DFT results

Al4RuCoRh2 (space group R-3m)
functional: PET-OMat-S (machine-learned potential)
V/N: 13.0 Å³/atom